- Pt₂NiRu (P4/mmm, no. 123), on the lattice of RuNiCu2: WC density of states within about 0.2 eV of the Fermi level 1.201 states/eV per atom, mean Fermi velocity 3.660 10⁵ m/s, largest spin moment on one atom 0.000 μB